Computed values

Task: estimate the HSE06 result for a V_O–N complex near the Al2O3/In0.5Ga0.5As(110) interface (0.3 Å from Al2O3/In0.5Ga0.5As interface 1 on the upper (110) face of In0.5Ga0.5As, within the amorphous Al2O3) (remark: one site in one model).
Answer: net magnetic moment (spin only) in charge state +2 1 μ_B, shortest bond length of the N atom, to Al, charge state +2 1.884 Å, net atomic charge on the N atom from IAO population analysis, charge state +2 -0.91 e and largest Hirshfeld-projected spin on any one atom, an As atom, charge state +2 0.70 μ_B

Q: What does LAK on r²SCAN geometries give for an O atom (bonded to 1 In, 1 Ga and 2 Zn; 3.87 Å from the defect) at an O vacancy holding one H (charge -1; as H on metal; the missing O was bonded to 1 In, 1 Ga and 1 Zn; nearest metals Ga at 1.8 Å, Zn at 1.9 Å, Zn at 2.5 Å, In at 2.7 Å and Ga at 3.6 Å) in amorphous In-Ga-Zn-O (In:Ga:Zn = 2:1:2) (remark: such values missed their lab check; a learned potential made the glass; it may ionize in a larger cell; metals trap two of the electrons, and in HSE06 such forms are almost never as stable as charge +1)?
A: The ¹⁷O quadrupole coupling C_Q (eQV_zz/h) is 1.50 MHz.

Task: estimate the r²SCAN on HSE06 geometries result for the Ca_Si defect in 4H-carborundum (P63mc) (4H polytype, charge +1, spin 3/2, on the quasi-cubic site of Si, about Cs symmetry, nucleus: Ca with 5 C at 2.24 to 2.98 Å, part of the defect, 2.25 Å from the atom with the most spin) (remark: a state with opposed spins is lower; the ground state is unsure).
Answer: ⁴³Ca quadrupolar coupling constant C_Q -0.65 MHz and ∫(ρ↑ − ρ↓) dV over the atom's Voronoi cell 0.225 electrons

Q: What does r²SCAN+rVV10 give for an unsupported 8-cation-layer (101) slab cleaved from ferroelectric o-Hf0.5Zr0.5O2 (Pca21) (pristine surfaces, applied biaxial strain -3%, c-axis polarization, Hf and Zr occupying alternate cation planes) (remark: not checked against measurements; it may have no barrier to the lower form; only metastable)?
A: The average cation Bader charge in cation layer 7 (counted from the positive polar surface) is 2.64 e and the average cation Bader charge in cation layer 8 (counted from the positive polar surface) is 2.59 e.

Task: estimate the ωB97M-V//ωB97X-D3(BJ) result for the gas-phase dissociative ionization e⁻ + Pt(OH)(Me-amd) → Pt(Me-amd) + OH⁺ + 2 e⁻ (Me-amd: N,N'-dimethylacetamidinato) (remark: not checked against measurements).
Answer: thermodynamic threshold (T = 0 K) 17.08 eV

Q: What does rev-vdW-DF2 give for Al(C2H5)(acac) adsorbed on Al/Cu-terminated η2-CuAl(001) (axes b < c < a) (acac: acetylacetonate)?
A: The adsorbate net charge from Bader charge analysis is -1.06 e, the ΔΦ upon adsorption (1 adsorbate per 1.48 nm²) is -0.25 eV and the highest harmonic wavenumber of the adsorbate is 3064 cm⁻¹.

Task: estimate the rev-vdW-DF2 result for an adlayer of RhCp on Rh(211) (1.07 nm² cell) (remark: a lone adsorbate has a lower form).
Answer: work function at a coverage of 0.9 per nm² 4.34 eV and adsorbate Bader charge, averaged over the adlayer, at 0.9 adsorbates/nm² 0.22 e

Task: estimate the result of a mean-field microkinetic model on rev-vdW-DF2 (worse than guessing on published processes) for the Ir(hfac)(CO)2/N2O thermal ALD process for Ir on Ir(111) (doses: 10 Pa for 2 s then 100 Pa for 10 s, with 5 s purges, hfac: hexafluoroacetylacetonate) (remark: this model missed its lab check; the model has no sink for the precursor's carbon, so any that stays limits growth; no sign that the precursor is stable; the precursor may go on decomposing, so the real window may end far lower; the film may be impure; near this end, the outcome rests on a by-product's vapour pressure, which is very unsure).
Answer: high-temperature end of the ALD window for a scan from 50 to 400 °C 400 °C

Q: What does HSE06 + a hydrogenic model with r²SCAN's band mass give for the Ag_i defect in zincblende gallium(III) antimonide (remark: an unsure finite-size correction; a lower state may be missing; spin-orbit coupling matters here, and is left out; less sure for a partly filled d or f shell; this method missed its lab check)?
A: The (+1/0) level relative to the valence band maximum is 0.88 eV and the (+1/0) level's depth below the conduction band minimum is 0.00 eV.

Q: What does r2SCAN give for an O atom (bonded to 4 Zn; 2.92 Å from the defect) at interstitial H (charge -1; as H on metal; nearest metals Zn at 1.6 Å, In at 2.2 Å, Zn at 2.4 Å, In at 3.1 Å and Zn at 3.1 Å) in amorphous In-Zn-O with In:Zn = 1:2 (remark: not checked against measurements; a learned potential made the glass; usually not the lowest form at this charge; without the cell's charged background, about 0.2 eV higher per unit of positive charge; with the core hole its sign may differ)?
A: The initial-state contribution to the O 1s binding energy shift from the average over O atoms in the defect-free film is 0.53 eV and the ΔE_B(O 1s, initial state) with respect to the same site in the defect-free cell is 0.05 eV.

Q: What does PBEsol give for interstitial Au (Au_i) diffusion in bixbyite yttrium sesquioxide (path: the lowest for long-range travel, charge -1) (remark: a rival form or path lies close; not checked against measurements)?
A: The pressure derivative of the migration barrier, dE_m/dP is -2.6 Å³, the biaxial strain sensitivity of the activation energy for migration, (001) plane, tension positive, signed minimum over orientations is -40 meV/%, the strain derivative of the migration barrier for biaxial strain in the (001) plane (tensile positive), maximum over orientations is 139 meV/%, the min. dE_m/dε over orientations (uniaxial stress ∥ [110], tensile ε > 0) is -64 meV/% and the (∂E_m/∂ε)_max over orientations, uniaxial stress along [110], tension positive is 85 meV/%.

Task: estimate the ωB97M-V with measured sublimation enthalpies and rev-vdW-DF2's formation energy of the solid result for the reaction 2 Ru(Me-amd)2(CO)2(g) + 3 SiH3CH3(g) → Ru2Si3(s) + 4 CH3NCCH2(g) + 3/2 C2H2(g) + 4 HCN(g) + 4 CO(g) + 27/2 H2(g) (Me-amd: N,N'-dimethylacetamidinate) (remark: this method missed its lab check).
Answer: reaction enthalpy at 298 K 15.80 eV

Task: estimate the transition-state theory on HSE06//r²SCAN+rVV10 with r²SCAN+rVV10's prefactor result for atomic Ga on a single PtSe2 sheet (1T polytype, isolated adatom) (remark: the same calculation in r2SCAN+rVV10 missed its lab check on barriers; the program warned about an electronic state; may depend on the cell and k-mesh; only a scale, as the barrier is under 3 kT).
Answer: k_hop per path along the easiest direction (T = 400 °C) 1.7e+11 s⁻¹

Task: estimate the HSE06 result for Ga on Si's site next to interstitial Cu in α-quartz SiO2 (P3221) (charge -1, spin 1/2, about C1 symmetry, nucleus: O with 2 Si at 1.60 to 1.72 Å and 1 Cu at 2.29 Å, 2.29 Å from the atom with the most spin) (remark: this charge is never the stable one).
Answer: ¹⁷O isotropic hyperfine coupling constant -187 MHz, electron–nuclear dipolar coupling constant T for ¹⁷O (A∥ = A_iso + 2T) -21.3 MHz, ¹⁷O quadrupole coupling constant -4.74 MHz, η_Q 0.29, ∫(ρ↑ − ρ↓) dV over the atom's Voronoi cell 0.144 electrons and l = 0 projected spin population in the atom's PAW sphere 0.020 electrons

Task: estimate the DD-RSH-CAM result for the Mo_i defect in MgZnSe2 (P-4m2) (ordered phase of the alloy) (remark: a lower state may be missing; less sure for a partly filled d or f shell; this method missed its lab check).
Answer: (+3/+2) level relative to the valence band maximum 1.27 eV, (+3/+2) level's depth below the conduction band minimum 2.49 eV, (+2/+1) level relative to the valence band maximum 2.11 eV, (+2/+1) level's depth below the conduction band minimum 1.64 eV, (+1/0) level relative to the valence band maximum 3.13 eV and (+1/0) level's depth below the conduction band minimum 0.63 eV

Q: What does PBEsol on rescaled r²SCAN geometries give for an unsupported 0.37-nm-thick nanosheet with (10-10) faces, made of tantalum disilicide (P6222) (5-layer slab, Si-terminated on both sides, outermost Si–Si interlayer spacing 0.66 Å before relaxation) (remark: this method missed its lab check on elements' work functions)?
A: The work function Φ is 4.55 eV.